Calculated properties

hexagonal La5 Si3 (space group P6_3/mcm, hexagonal) was studied in r2SCAN, where its density equals 5.36 g/cm³, its energy above competing phases equals 31 meV/atom, its cohesive energy equals 4.85 eV/atom and its states at Fermi level equals 0.69 per eV per atom. When La5 Si3 (I4/mcm) is measured, the density is 5.828 g/cm³ (X-ray).
a C2/c LaNbO4(110)/P4_2/mnm MgSb2O6(001) heterostructure was studied in r2SCAN+rVV10 with HSE06 band edges, where its valence offset (film less substrate) equals 0.138 eV and its conduction offset (film less substrate) equals 2.13 eV.
Within r2SCAN+rVV10, Im-3m Nb(110) on top of R-3m CuInO2(01-12) is found to have a shortest distance across of 1.99 Å and an interface dipole of 0.627 eV.
monolayer PtS2 on Pt(100) was studied in r2SCAN+rVV10 with HSE06 band edges (remark: this method failed a lab check: a barrier's change between two contacts, against spectra), where its electron barrier equals 1.20 eV and its hole barrier equals 1.45 eV.
Within r2SCAN+rVV10, Cu(111) on SnO(001) (litharge type) (remark: this method failed a lab check: a work of adhesion's change between two substrates) is found to have a work of separation of 1.35 J/m², a work of adhesion (at most twice the metal's surface energy) of 1.35 J/m² and a contact angle of 106 degrees.
Ni(001) on Ta2O5(111) (B-type pentoxide structure) was studied in r2SCAN+rVV10 (remark: this method failed a lab check: a work of adhesion's change between two substrates), where its work of separation equals 1.62 J/m², its work of adhesion (at most twice the metal's surface energy) equals 1.62 J/m² and its contact angle equals 116 degrees.
single-layer arsenene contacted by Rh(111) was studied in r2SCAN+rVV10 with HSE06 band edges (remark: the sheet didn't stay whole; this method failed a lab check: a barrier's change between two contacts, against spectra), where its electron barrier equals 0.876 eV and its hole barrier equals 1.23 eV.
Within r2SCAN+rVV10, P31c Ge3N4(10-10) on top of I-42d AgGaS2(101) is found to have a work of separation of 1.17 J/m², a shortest distance across of 2.08 Å and an interface dipole of -0.323 eV.
Within r2SCAN+rVV10, P6/mmm TaB2(10-12) on top of Pc Ag2ZnSiS4(010) (remark: this method failed a lab check: work of separation) is found to have a work of separation of 1.87 J/m².
Within r2SCAN, orthorhombic Au2 Ca3 La1 (space group Pmc2_1, orthorhombic) is found to have a density of 5.97 g/cm³, an energy above competing phases of 27 meV/atom, a cohesive energy of 3.45 eV/atom and a states at Fermi level of 0.63 per eV per atom.
P21/c La2Si2O7(001) on Fm-3m Rb2Te(111) was studied in r2SCAN+rVV10, where its work of separation equals 0.854 J/m², its shortest distance across equals 2.68 Å and its interface dipole equals 1.17 eV.
single-layer MoTe2 contacted by Ta2Se was studied in r2SCAN+rVV10 with HSE06 band edges (remark: this method failed a lab check: a barrier's change between two contacts, against spectra), where its electron barrier equals 0.306 eV and its hole barrier equals 1.07 eV.